{"formula": "Fm-3m ScSe (100) on top of Fm-3m Cu (100), fit 2", "xc": "r2SCAN+rVV10", "W_sep [J/m^2]": 1.71, "d_min (film–substrate) [Å]": 2.50, "contact potential difference [eV]": -1.71}
{"formula": "Pd (001)/SnO2 (110) (rutile structure)", "xc": "r2SCAN+rVV10", "remark": "this method failed a lab check: a work of adhesion's change between two substrates", "W_sep [J/m^2]": 1.71, "adhesion energy W_ad (capped at twice the metal's surface energy) [J/m^2]": 1.71, "θ_c [deg]": 101}
{"formula": "Fm-3m Ar (110) on top of Pnma MoO3 (100)", "xc": "r2SCAN+rVV10", "W_sep [J/m^2]": 0.0927, "d_min (film–substrate) [Å]": 3.25, "interfacial dipole shift [eV]": -0.121}
{"formula": "Pbam PbZrO3 (001) on top of Pbca PdSe2 (001)", "xc": "r2SCAN+rVV10", "W_sep [J/m^2]": 0.584, "d_min (film–substrate) [Å]": 2.74, "interfacial dipole shift [eV]": 0.0460}
{"formula": "Pmc2_1 AlGaN2 (100) [wurtzite (11-20)] on top of P4/mmm Ca3BN3 (110)", "xc": "r2SCAN+rVV10", "W_sep [J/m^2]": 1.82, "d_min (film–substrate) [Å]": 1.98, "interfacial dipole shift [eV]": 2.82}
{"formula": "Pnma PtSi(101) on P63/mmc LaSeF(0001)", "xc": "r2SCAN+rVV10", "remark": "this method failed a lab check: work of separation", "W_sep [J/m^2]": 1.01}
{"formula": "Pnma Pd3B (001) on top of I222 Ag2BaSnSe4 (100)", "xc": "r2SCAN+rVV10", "remark": "this method failed a lab check: work of separation", "W_sep [J/m^2]": 1.37}
{"formula": "R-3m Pt3Te4 (0001) on top of Pnma GeS (100)", "xc": "r2SCAN+rVV10", "remark": "this method failed a lab check: work of separation", "W_sep [J/m^2]": 0.383}
{"formula": "CuZn(110) on Ta-ended TaN(10−11) (tungsten carbide structure)", "xc": "r2SCAN+rVV10", "W_sep [J/m^2]": 3.42, "adhesion energy W_ad (capped at twice the metal's surface energy) [J/m^2]": 3.23, "θ_c [deg]": 0, "interfacial spacing d [Å]": 2.30}
{"formula": "P6_3/mmc Mg (10-10) on top of Pca2_1 HfO2 (100), fit 2", "xc": "r2SCAN+rVV10", "remark": "this method failed a lab check: work of separation", "W_sep [J/m^2]": 1.10}
{"formula": "Pa-3 ZnSe2(100) on Pm-3m PbTiO3(100)", "xc": "r2SCAN+rVV10", "W_sep [J/m^2]": 0.454, "d_min (film–substrate) [Å]": 2.81, "interfacial dipole shift [eV]": -0.253}
{"formula": "Cu (111)/V2O5 (001) (shcherbinaite structure)", "xc": "r2SCAN+rVV10", "remark": "this method failed a lab check: a work of adhesion's change between two substrates", "W_sep [J/m^2]": 1.08, "adhesion energy W_ad (capped at twice the metal's surface energy) [J/m^2]": 1.08, "θ_c [deg]": 115}
{"formula": "TiN (001)/Sr-ended SrHfO3 (101) (orthorhombic perovskite structure)", "xc": "r2SCAN+rVV10", "remark": "this method failed a lab check: a work of adhesion's change between two substrates", "W_sep [J/m^2]": 1.03, "adhesion energy W_ad (capped at twice the metal's surface energy) [J/m^2]": 1.03, "θ_c [deg]": 115}
{"formula": "Im-3m Na (111) on top of P-3m1 Sc2C (0001)", "xc": "r2SCAN+rVV10", "W_sep [J/m^2]": 0.998, "d_min (film–substrate) [Å]": 3.43, "contact potential difference [eV]": -1.59}
{"formula": "Pm-3m ThRh3 (111) on top of P-6m2 MoC (11-20)", "xc": "r2SCAN+rVV10", "W_sep [J/m^2]": 4.86, "d_min (film–substrate) [Å]": 2.17, "contact potential difference [eV]": -0.405}
{"formula": "Fd-3m Ge (111) on top of R-3m RbLuO2 (0001)", "xc": "r2SCAN+rVV10", "W_sep [J/m^2]": 0.517, "d_min (film–substrate) [Å]": 3.67, "interfacial dipole shift [eV]": 3.92}